First-principles data

amorphous HfO₂ with 6.7×10¹⁴ OH/cm², reaction O-H* + Hf(NMe2)4 → O-Hf(NMe2)3* + HNMe2 (Hf(NMe2)4 = tetrakis(dimethylamido)hafnium) at a full inhibitor layer of FC6H4NH2 (bound by FC6H4NH2 + OH* → C6H5NF* + H2O; 3.3 per nm²), supercell area of 1.19 nm² | optB88-vdW//r²SCAN+rVV10 (remark: not checked against measurements; a surface atom is drawn up, over an unknown barrier; one patch of a glass that a learned potential made; the inhibitors move aside, over an unknown barrier) | reaction energy (from the separated reactants to the adsorbed products): -0.67 eV | reaction energy (from the separated reactants to the separated products): -0.53 eV
dried amorphous SiO₂ with 1.4 × 10¹⁴ free OH/cm² and strained, exposed surface Si, reaction Mo(PhEt)2 → Mo(PhEt)* + PhEt (with further changes of bonds; Mo(PhEt)2 = bis(ethylbenzene)molybdenum), supercell area of 1.45 nm² | HSE06-D3(BJ)//r²SCAN+rVV10 (remark: not checked against measurements; one patch of a glass that a learned potential made; the slab has a lower form) | reaction energy (from the separated reactants to the separated products, with the surface annealed): -0.24 eV